Calculations on ScSi (space group Pm-3m) with r²SCAN yield a calculated band gap of 0.00 eV. As measured, ScSi (Cmcm) has a band gap of 0 eV (metallic, no gap).

Calculations on VSiO3 (space group R-3, rhombohedral) with r2SCAN+U yield a largest atomic moment of 2.13 μB, a magnetisation of 0.00 T and a lead of parallel spins over the best other order of -340 meV per magnetic atom.

Calculations on NaH2PO4·H2O (space group Pna2_1, orthorhombic) with r²SCAN yield a volume of 9.9 Å³ per atom.

With r2SCAN+U+rVV10, we obtain for FeCrBr4 (space group P21212) a calculated band gap of 1.44 eV.

With r²SCAN, we obtain for Tl2CO3·H2O (space group P1, triclinic) a density of 5.82 g/cm³, an energy above competing phases of 34 meV/atom and a cohesive energy of 4.22 eV/atom.

Calculations on MgNi3B2 (space group P6222) with PBEsol with the coupling to phonons yield a Sommerfeld coefficient γ of 2.85 mJ/(mol K²).

Calculations on Lu2SbS3I3 (space group P2_1/m, monoclinic) with r2SCAN+D4 yield a volume of 33.4 Å³ per atom.

Calculations on ThMn2As2 (space group I4/mmm) with r²SCAN yield a largest atomic moment of 3.64 μB, a magnetisation of 0.00 T, a size of the spin polarisation at Fermi level of 0.0 % and a lead of parallel spins over the best other order of -81 meV per magnetic atom.